Computed values

formula & space group & system & method & remark & result & experimental value \\
\hline
ZnAu$_3$ & Pm$\bar{3}$m & - & GGA-PBEsol & - & K$_0$ 159 GPa & - \\
ScAu4 & C2/m & - & HSEsol & - & calculated band-gap energy 0.00 eV & - \\
RbScZnBrCl5 & P1 & - & GGA-PBEsol & - & E$_f$ -1.79 eV per atom & - \\
HfSnO4 & P21/m & - & HSE06 & - & calculated minimum direct band gap 4.745 eV & - \\
1T-SiTe$_2$ & - & in the AsTe$_2$ lattice & r²SCAN & - & electronic density of states near the Fermi level (within about 0.2 eV) 0.574 states/eV per atom; ħω_p (directional average) 5.869 eV; ω$_p$ (basal plane) 5.474 eV; free-carrier plasma energy in the c direction 6.588 eV; direction-averaged ρλ 11.65 10⁻¹⁶ Ω m²; basal-plane resistivity scaling figure of merit (ρ$_{0λ}$) 13.21 10⁻¹⁶ Ω m² & - \\
Cu$_2$InGaO$_4$ & C2/m & - & GGA-PBEsol & - & atomic volume 12.3 A^3/atom & - \\
Ba$_2$Ca$_4$Se$_5$S & C2 & - & r²SCAN & doubtful & electron band mass 0.41 m_0 & - \\
lithium niobate-type MgTiO$_3$ & - & under biaxial strain of -1% in the (10$\bar{1}$0) plane & r²SCAN & - & lowest zone-centre optic mode frequency (negative when imaginary) 252.8 cm^-1; average ε$_∞$ 4.725; zero-frequency electronic refractive index (directional average) 2.174 & unstrained MgTiO3 (geikielite (hexagonal), R-3): refractive index 2.19 (mean index) \\
LiNbO3-type ZnGeO3 & R3c & -2% uniaxial strain along [11-20] & GGA-PBEsol & - & calculated minimum direct band gap 1.678 eV & - \\
high-temperature hexagonal BaAl$_2$O$_4$ & - & shear strain of +3.6% between the [1$\bar{1}$00] and [0001] directions & r²SCAN+D3(BJ)-ATM & without LO-TO splitting & ω$_{max}$(Γ) 964 cm^-1 & - \\
Ag$_5$Cu$_4$ & I4/mmm & - & r²SCAN+rVV10+SOC & - & atomic volume 14.5 A^3/atom & - \\
CsNaS$_2$ & Imm2 & - & HSE06 & - & density 2.389 g cm⁻³; average nearest-neighbor distance 2.611 Å; lattice parameter a 4.572 Å; lattice constant b 7.577 Å; unit cell dimension c 8.831 Å; average nearest-neighbor distance at the 6-coordinate Na site 3.177 Å & - \\